alpha-aluminum oxide, Si_{Al}, lowest-energy structure taken separately for each charge by r2SCAN (remark: not checked against measurements) => relaxation volume (charge -1, Fermi level at the valence band top) 9.3 Å³, relaxation volume (charge -1, Fermi level at the conduction band bottom) 1.3 Å³, slope of the formation energy with tensile biaxial strain in the (001) plane (charge -1, Fermi level at the valence band top) -374 meV/%, slope of the formation energy with tensile strain under uniaxial stress along [100] (charge -1, Fermi level at the valence band top) -132 meV/%
amorphous InGaZnO4 with a low mass density of 4.75 g cm⁻³, O atom (bonded to 1 In, 1 Ga and 1 Zn; 3.74 Å from the defect) at interstitial H (charge +1; as a hydroxyl; nearest metals Ga at 2.4 Å, In at 2.7 Å, Zn at 2.9 Å, In at 2.9 Å and Zn at 3.2 Å) by r2SCAN (remark: not checked against measurements; a learned potential made the glass; without the cell's charged background, about 0.2 eV higher per unit of positive charge; with the core hole its sign may differ) => initial-state O 1s binding-energy shift (relative to its element's mean in the defect-free film) 0.55 eV, initial-state O 1s binding-energy shift (relative to the same atom without the defect) 0.18 eV
aqueous conversion of [Ru(OH)4(H2O)2] (octahedral, triplet) to [Ru(OH)4(H2O)2] (octahedral, singlet) by r2SCAN-D4/SMD//B3LYP-D4 with no outer waters (remark: not checked against measurements) => standard Gibbs energy change at 25 °C 35.5 kJ/mol
a-SiO2 with an OH site density of 4.1 sites/nm², reaction O-H* + AlMe2(OiPr) → O-AlMe(OiPr)* + CH4 (AlMe2(OiPr) = isopropoxodimethylaluminium) at a full inhibitor layer of acetic acid (bound by AcOH + OH* → C2H3O2* + H2O; 3.4 per nm²), less one molecule per cell,, A = 1.45 nm², P = 10 Pa by transition-state theory on ωB97M-V//r2SCAN+rVV10 (remark: not checked against measurements; one patch of a glass that a learned potential made; the slab has a lower form; with estimated vibrations) => log10 of the net rate per site in s⁻¹, ignoring competing reactions (150 °C) 1.4, log10 of the net rate per site in s⁻¹, ignoring competing reactions (250 °C) 1.2, log10 of the net rate per site in s⁻¹, ignoring competing reactions (350 °C) 0.6
a single Ru adatom at an A step (with a square microfacet), with Sn in every third site of its edge, of Ru(0001) by PBEsol (remark: the adatom is metastable, as it's lower once it enters or rearranges the surface; functionals disagree on its spin; the added element's arrangement is assumed) => energy at the step's foot relative to the terrace -1.253 eV
diamond cubic silicon (#227), Ni_{Si}, charge +1, spin 1/2, about C3v symmetry, nucleus: Ni with 4 Si at 2.28 to 2.29 Å, part of the defect and with the most spin by r2SCAN on HSE06 geometries (remark: transition-metal guests' couplings missed their lab check; sensitive to the k-mesh; rough, as it's sensitive to the k-mesh; the orbital term is left out, and may be large) => axial ⁶¹Ni hyperfine coupling b (A∥ = a + 2b) -25.8 MHz
gas-phase dissociation Rh(thd)(CO)2 → Rh(thd)(CO) + CO, thd: 2,2,6,6-tetramethyl-3,5-heptanedionato by PBE0-D3(BJ)//ωB97X-D3(BJ) (remark: not checked against measurements) => bond dissociation energy at 0 K 2.31 eV
fluorinated m-HfO2(-111), F areal density 18.3 × 10¹⁴ cm⁻², ligand transfer F* + SiCl4 → Cl* + SiFCl3, which hands Cl to a top Hf atom (originally bonded to 5 F and 3 O; already with 2 Cl in place of as many F; already 2.8 Å from its original site), lateral cell area of 1.31 nm² by RPBE//r2SCAN+rVV10 (remark: r2SCAN+rVV10 missed its lab check on barriers; a higher saddle may lie on the way; the barrier may be largely the molecule's release from another site; the starting surface has a lower form; the surface is metastable, as it has a lower form) => activation barrier (from the adsorbed state) 1.03 eV, transition-state energy (relative to the separated reactants) 1.84 eV, reverse barrier (from the adsorbed products) 1.50 eV, overall barrier (largest rise from any state to a later one, desorption included) 1.84 eV
gaseous S(OMe)2⁺, doublet, cation of: dimethoxosulfur by ωB97X-D3(BJ) => Hirshfeld charge on the S atom 0.56 e, Hirshfeld charge on each methoxo ligand 0.22 e, Hirshfeld spin population on the S atom 0.61, lowest Hirshfeld spin population on one methoxo ligand 0.18, highest Hirshfeld spin population on one methoxo ligand 0.21
isolated neutral Kr–Te atom pair, lowest electronic state found, unrestricted calculation by scalar-relativistic r2SCAN => expectation value of S² (1.3 Å apart) 0.00, expectation value of S² (1.4 Å apart) 0.00, expectation value of S² (1.5 Å apart) 0.00, expectation value of S² (1.6 Å apart) 0.00, expectation value of S² (1.8 Å apart) 0.00, expectation value of S² (2 Å apart) 0.00
gas-phase ion-pair formation e⁻ + Ni(allyl) → Ni⁻ + allyl⁺ + e⁻ by ωB97M-V//ωB97X-D3(BJ) (remark: not checked against measurements) => thermochemical threshold energy at 0 K 8.96 eV
gas-phase reaction Al(iPr)3 → Al(iPr)2 + iPr by PBE0-D3(BJ) => Al-C distance to the leaving ligand in the reactant 1.978 Å, total Wiberg-Mayer bond order to the leaving ligand 0.79, relaxed force constant of the bond that breaks 207 N/m, Bader charge on the leaving ligand in the reactant -0.75 e, electronic dissociation energy to unrelaxed fragments 332 kJ/mol
Ag_Li at the 180° (11-20) DW in R3c-LiNbO3, on the Y wall with the defect in charge state 0 at (0.25, 0.25, 0.25) of the paraelectric parent's rhombohedral cell, one defect every 82 Å² of wall by r2SCAN on r2SCAN+rVV10 geometries (remark: not checked against measurements) => barrier for the wall to step through the defect (easier direction) 0.065 eV, barrier for the wall to step through the defect (harder direction) 0.161 eV, highest overall climb for the wall to pass the defect (easier direction) 0.314 eV, highest overall climb for the wall to pass the defect (harder direction) 0.315 eV, barrier for the same area of wall without the defect 0.214 eV
bare Mo(110), reaction MoO2Cl2 → MoO2Cl* + Cl* at a full inhibitor layer of methanesulfonic acid (bound by MeSO3H → CH3SO3* + ½ H2; 5.9 per nm²), 1.54 nm² cell by rev-vdW-DF2//r2SCAN+rVV10 (remark: not checked against measurements; the inhibitors move aside, over an unknown barrier; the top may be a constrained point on the way into the layer) => transition-state energy (relative to the separated reactants) 0.47 eV
BPSG with an atomic ratio B:P:Si = 3:2:14 (modeled as Si28B6P4O75), reaction B-O + H2O → B-OH + H-O of one molecule with one B-O bond, one 1.36 Å bond screened for low product energy, nearest neighbours 3 O for the attacked B and 1 B plus 1 Si for the leaving O, whose bond angle is 149° by transition-state theory on r2SCAN+rVV10 (remark: not checked against measurements; the glass is a bond-switching model; may be several orders of magnitude too high; no tunnelling or back reaction) => log10 of the rate constant in s⁻¹ (once the molecule is beside the bond, 25 °C) -7.4, log10 of the rate per bond in s⁻¹ (in equilibrium with the gas at 1 bar, 25 °C) -7.4
gaseous ZrFCl⁻, doublet, anion of: chlorofluorozirconium by r2SCAN-D4//ωB97X-D3(BJ) (remark: a ground state's spin is unsure) => electronic energy of the quartet relative to the doublet -0.04 eV
Cl-passivated Ge(111), reaction SiH2Cl2(g) + Cl* → H* + SiHCl3(g) (exchange with a surface group; the two bonds swap partners) at a surface Ge atom, 1.25 nm² slab cell by transition-state theory on HSE06-D3(BJ)//r2SCAN+rVV10 with a ωB97M-V cluster correction (remark: not checked against measurements) => log10 of the rate of crossing the barrier in s⁻¹ (from the gas at 1 Torr, per free site, 300 °C) -15.5, log10 of the rate of crossing the barrier in s⁻¹ (from the gas at 1 Torr, per free site, 400 °C) -13.0, log10 of the rate of crossing the barrier in s⁻¹ (from the gas at 1 Torr, per free site, 500 °C) -11.2, log10 of the rate constant of crossing the barrier in s⁻¹ (from the adsorbed state, 300 °C) -7.0, log10 of the rate constant of crossing the barrier in s⁻¹ (from the adsorbed state, 400 °C) -4.3, log10 of the rate constant of crossing the barrier in s⁻¹ (from the adsorbed state, 500 °C) -2.3
Ga2O3 (amorphous), O atom (neighbours Ga at 1.91 Å (which has 5 O), Ga at 2.02 Å (6 O), Ga at 2.33 Å (5 O); H at 0.996 Å; 1.0 Å from the defect) at interstitial H (charge 0; as a hydroxyl; nearest metals Ga at 2.1 Å, Ga at 2.5 Å, Ga at 2.6 Å, Ga at 3.0 Å and Ga at 3.0 Å) by LAK on r2SCAN geometries (remark: a learned potential made the glass; it may ionize in a larger cell; this form is never the stable one in HSE06) => net s spin on the atom (in its PAW sphere) 0.013 electrons, net p spin on the atom (in its PAW sphere) 0.063 electrons
gas-phase ion-pair formation e⁻ + SiMe3Cl → SiMe2Cl⁺ + CH3⁻ + e⁻ by ωB97M-V//ωB97X-D3(BJ) (remark: not checked against measurements) => thermochemical threshold energy at 0 K 10.55 eV